Calculated properties

Task: estimate the DFT-r2SCAN result for the (001) surface of CaScGe2 (P21/m).
Answer: electron work function 2.39 eV

Task: estimate the r2SCAN+rVV10 result for the (211) surface plane of B2 IrAl.
Answer: specific surface energy 2.70 J/m²

Task: estimate the HSE06+D3 result for monoclinic Zn2ZrTiN4 (Pm, no. 6).
Answer: formation energy from the elements -1.02 eV atom⁻¹

Q: What does DFT-PBE give for AuNbS2 (P-6m2)?
A: The theoretical density is 7.75 g/cm3, the E_hull (compound itself excluded from the hull) is -35 meV atom⁻¹, the E_coh is 4.87 eV atom⁻¹ and the total DOS at the Fermi energy is 0.10 per eV per atom.

Q: What does r2SCAN+rVV10 give for H-LaBO3 (P21/m)?
A: The formation energy from the elements is -3.37 eV atom⁻¹.

Q: What does DFT-r2SCAN give for tetragonal Ba3Cu6Sn2Sb4 (I4/mmm, no. 139)?
A: The net magnetization is 0.00 μB/atom.

Experiment gives InOCl (Pmmn) a density of 4.64 g/cm³.
Q: What does DFT-r2SCAN give for InOCl (Pmmn)?
A: The theoretical density is 4.56 g/cm3, the E_hull (compound itself excluded from the hull) is -11 meV atom⁻¹ and the E_coh is 3.82 eV atom⁻¹.

Task: estimate the DFT-r2SCAN result for Cs2Cu2ZrTe4 (C222).
Answer: net magnetization 0.00 μB/atom

Q: What does DFT-r2SCAN give for rhombohedral ZnCo2Al2O7 (R3m, no. 160)?
A: The formation energy from the elements is -2.13 eV atom⁻¹.

Task: estimate the r2SCAN+rVV10 result for rhombohedral ThI2F2 (R-3m, no. 166).
Answer: atomic volume 29.4 Å³ per atom

Q: What does band-to-band tunnelling in the simulated diode, from HSE06-matched PBE bands give for 1.3 µm of InP, doped to 1.5e16 cm⁻³?
A: The base-10 logarithm of the tunnel current density at breakdown is -11.4 A/cm².

Q: What does DFT-PBE give for rhombohedral HgInAsSe (R3m, no. 160)?
A: The formation energy from the elements is -0.25 eV atom⁻¹.